Calculated properties

kesterite-type Ag2GeSe4Zn, Cl_Se, 1/16 substitution by DFT (r2SCAN) → total spin moment ms of the cell 1 μB, maximum site-projected spin moment 0.214 μB
alpha-NiMoO4 (C2/m), Ti substituting for Mo (site 1 of 2), 1 in 4 by DFT-PBEsol → total spin moment ms of the cell 6 μB, maximum site-projected spin moment 1.485 μB
Y2IrNiAl (Imm2), (100) surface, 8.3 Å film by DFT (r2SCAN) → surface energy 1.5 J/m²
CaGe5Pt2SiSr (Amm2) by vdW-DF-C09 (remark: doubtful: it includes the strain energy of another functional's geometry) → mixing energy relative to Sr2Pt2SiGe5 and Ca2Pt2SiGe5 in the Amm2 structure 0.469 meV/atom
Ni2SbSc(11-20) surface (P6_3/mmc), 10.5 Å slab by hybrid DFT (HSE06) → theoretical band-gap energy 0.0 eV
BeS2Zn (Pna2_1) by hybrid DFT (HSE06) → theoretical largest spacing between adjacent energy levels near the Fermi level 4.662 eV, theoretical HOMO-LUMO gap 4.662 eV
AlFe2Zn (I-4m2) by r2SCAN+rVV10 → formation energy -0.1 eV atom⁻¹
CuNiPtTa(1 0 0) surface (I-4m2), 7.5 Å slab by EAM (force field) → surface energy 2.2 J/m²
CuPd2(0 0 1) surface (I4/mmm), 11.0 Å slab by hybrid DFT (HSE06) (remark: doubtful) → DOS within ~0.2 eV of EF 0.435 states/eV per atom
Hf7C3 (R-3m) by MS0 → DOS within ~0.4 eV of EF 0.557 states/eV per atom
Al3Ga2In2Sb7 (Imm2), Cd_Al (site 1 of 2), 1/6 substitution by hybrid DFT (HSE06) → energy of substitution 0.9 eV
Al2As3B(1 0 0) surface (I-4m2), 9.4 Å slab by SCAN+rVV10 → E_vac − E_VBM 4.9 eV